Computed values

DFT (r2SCAN) run on YBeAl [P-6m2, No. 187] finished: energy of formation = -0.30 eV/atom
hybrid DFT (HSE06) run on Tl2PdAs2Se5 [C2/c, No. 15] finished: calculated band gap = 1.27 eV